Calculated properties

Crystal, Case, Functional, Electron affinity (EA) [eV]
HfSnS4, "film, in (110) orientation,, about 8 Å thick ({100} on the underlying cubic axes)", PBEsol, 5.29